Simulation summary

| Compound | System | Theory | Remark | Energy of the conduction valley at Γ relative to the band edge (undoped host) [eV] | Change on doping in the energy of the conduction valley at Γ relative to the band edge [eV] | Energy of the conduction valley at 0.94 of the way from Γ to M relative to the band edge (undoped host) [eV] | Change on doping in the energy of the conduction valley at 0.94 of the way from Γ to M relative to the band edge [eV] |
|---|---|---|---|---|---|---|---|
| heavily O-doped GaAlAs2 (P-4m2) with 1.56% substitution on the As sublattice (3.4×10²⁰ cm⁻³) | ordered alloy, periodic array of neutral dopants, at the undoped r2SCAN lattice, site symmetry mm2, no spin-orbit coupling | r2SCAN | not checked against measurements; another form is close in energy, and other methods may prefer it | 0.074 | 0.026 | 0.304 | 0.009 |